Calculated properties

With DFT-r2SCAN, we obtain for AgCdCuSe4Si [I-4] a volume of 23.9 Å³ per atom.
Calculations on Ag2CdGeSeTe3 [Cm] with PBE0 yield a volume of 30.8 Å³ per atom.
Calculations on Al2Ir2La [I4/mmm] with r2SCAN+SOC yield a volume of 19.1 Å³ per atom.
With rMS-RPBEl, we obtain for As2BaCu2 [P4/nmm] a volume of 19.8 Å³ per atom.
Calculations on Cs3F4Tl [R3m] with DFT-HSE06 yield a volume of 27.4 Å³ per atom.
Calculations on MgN2Nb [R-3m] with r2SCAN+SOC yield a volume of 10.4 Å³ per atom.
With DFT-HSE06, we obtain for BiO4S4Sb3 [Amm2] a volume of 17.7 Å³ per atom.
Calculations on Cu2SiS3 [Cmc21] with r2SCAN+rVV10 yield a volume of 17.2 Å³ per atom.